Simulation summary

La6As2Se3S [C2, #5], in the unit cell of La6P2Se3S by r²SCAN-L => electronic DOS in a window of about ±0.4 eV centered on the Fermi energy 0.490 states/eV per atom
Ba2CuO3 [Immm] by DFT-r2SCAN => electronic DOS in a window of about ±0.4 eV centered on the Fermi energy 0.125 states/eV per atom
FeCa2N2 [C2/m, #12] by r²SCAN+SOC (remark: not the ground state) => electronic DOS in a window of about ±0.4 eV centered on the Fermi energy 0.218 states/eV per atom, highest spin moment of any atom 1.742 μB, largest orbital moment magnitude on any atom 0.030 μB
Zn3Ca2SrBa6 [Cmm2, #35] by DFT-r2SCAN => electronic DOS in a window of about ±0.4 eV centered on the Fermi energy 1.121 states/eV per atom, highest Gamma-point phonon wavenumber of the calculated cell 139.7 1/cm, mixing enthalpy with respect to P4mm Ba2SrZn and P4mm Ba2CaZn 1.971 meV/atom
CaGeIn4Se8 [R3m] by TM => electronic DOS in a window of about ±0.4 eV centered on the Fermi energy 0.138 states/eV per atom
PtPdTe2 [C2/m, #12] by SOGGA => electronic DOS in a window of about ±0.4 eV centered on the Fermi energy 0.511 states/eV per atom, highest Gamma-point phonon wavenumber of the calculated cell 177.0 1/cm
AlIn6N6Sb [R3m, #160] by DFT-r2SCAN => electronic DOS in a window of about ±0.4 eV centered on the Fermi energy 0.121 states/eV per atom
Ag2Pt2La [Fmmm, #69] by DFT-r2SCAN => electronic DOS in a window of about ±0.4 eV centered on the Fermi energy 0.359 states/eV per atom, highest Gamma-point phonon wavenumber of the calculated cell 186.6 1/cm
Au2VZr5 [P-4m2, #115] by r²SCAN+D3(BJ) (remark: not the ground state) => electronic DOS in a window of about ±0.4 eV centered on the Fermi energy 0.765 states/eV per atom, spin polarization ratio near the Fermi energy -7.33 %, highest spin moment of any atom 2.300 μB, mixing enthalpy with respect to Pm-3n V3Au and Pm-3n Zr3Au 13.23 meV/atom
Ga2InAg3Pd3Pt3 [Cmm2, #35] by DFT-HSE06 => electronic DOS in a window of about ±0.4 eV centered on the Fermi energy 0.237 states/eV per atom, mixing enthalpy with respect to P4mm PtPdAgGa and P4mm PtPdAgIn 21.45 meV/atom
Nb6PdAu [Pm-3] by DFT (LDA) => electronic DOS in a window of about ±0.4 eV centered on the Fermi energy 1.101 states/eV per atom, mixing enthalpy with respect to Pm-3n Nb3Au and Pm-3n Nb3Pd 0.777 meV/atom
Ca2Rh3Zn [R-3m] by DFT-r2SCAN => electronic DOS in a window of about ±0.4 eV centered on the Fermi energy 0.787 states/eV per atom, highest Gamma-point phonon wavenumber of the calculated cell 256.7 1/cm
Ag2RuSc3 [P4/mmm, #123] by MS-B86bl => electronic DOS in a window of about ±0.4 eV centered on the Fermi energy 0.652 states/eV per atom
Nb2W2S4TeSe3 [Pm, #6] by r²SCAN+rVV10 => electronic DOS in a window of about ±0.4 eV centered on the Fermi energy 0.357 states/eV per atom, highest Gamma-point phonon wavenumber of the calculated cell 410.6 1/cm
Nb7Hf2 [C2/m, #12] by DFT-r2SCAN => electronic DOS in a window of about ±0.4 eV centered on the Fermi energy 1.313 states/eV per atom, highest Gamma-point phonon wavenumber of the calculated cell 188.2 1/cm
NiSrC [P42/mmc, #131] by vdW-DF-cx => electronic DOS in a window of about ±0.4 eV centered on the Fermi energy 0.477 states/eV per atom